Computed values

Crystal; Space group; Theory; Electronic density of states near the Fermi level (within about 0.4 eV) [states/eV per atom]
Pt4S2Se5Te; #156; r2SCAN+D3(BJ); 0.248